Q: What does HSE06 give for triclinic Al$_{5}$GaAg$_{10}$F$_{28}$ (space group P$\bar{1}$, triclinic)?
A: The computed E$_{g}$ is 3.73 eV.